DFT results

At the rev-vdW-DF2 level, PF2O/Pt(111) shows a minimum adsorbate–surface O–Pt distance of 2.19 Å, a minimum adsorbate–surface P–Pt distance of 2.20 Å, an intramolecular O–P bond length of the adsorbed species of 1.53 Å and an intramolecular P–F bond length of the adsorbed species of 1.57 Å.